DFT results

monoclinic Ti3O5 (trititanium pentoxide) in C2/m by PBEsol => magnetic moment 0.00 μB/atom